gallium arsenide (GaAs), tungsten interstitial defect, charge +1, spin 1/2, about C3v symmetry, nucleus: Ga with 4 As at 2.40 to 2.59 Å and 1 W at 2.58 Å, 2.58 Å from the atom with the most spin, mean of 3 alike | PBEsol on HSE06 geometries (remark: the isotropic part lacks core polarization) | isotropic ⁶⁹Ga hyperfine coupling a: -28.7 MHz | axial ⁶⁹Ga hyperfine coupling b (A∥ = a + 2b): -0.82 MHz
gallium nitride (GaN), iron–sulfur defect pair (Fe_Ga–S_N), charge +1, spin 5/2, about C3v symmetry, nucleus: Ga with 4 N at 1.94 to 1.96 Å, 3.23 Å from the atom with the most spin, mean of 6 alike | PBEsol on HSE06 geometries (remark: the isotropic part lacks core polarization) | isotropic ⁶⁹Ga hyperfine coupling a: 11.7 MHz | axial ⁶⁹Ga hyperfine coupling b (A∥ = a + 2b): 1.37 MHz
monoclinic gallium oxide, molybdenum replacing gallium, charge 0, spin 3/2, on the Ga site with 6 O at a mean 2.00 Å, about Cs symmetry, nucleus: Ga with 4 O at 1.83 to 1.86 Å, 3.33 Å from the atom with the most spin | HSE06 hybrid DFT (remark: the isotropic part lacks core polarization) | isotropic ⁶⁹Ga hyperfine coupling a: 15.2 MHz | axial ⁶⁹Ga hyperfine coupling b (A∥ = a + 2b): 0.77 MHz
zinc-blende GaP [F-43m], Zn on Ga's site next to interstitial H, charge -1, spin 1/2, about Cs symmetry, nucleus: Ga with 4 P at 2.36 Å, 3.89 Å from the atom with the most spin | HSE06 hybrid DFT (remark: this charge is never the stable one; the isotropic part lacks core polarization) | isotropic ⁶⁹Ga hyperfine coupling a: 93.1 MHz | axial ⁶⁹Ga hyperfine coupling b (A∥ = a + 2b): 4.34 MHz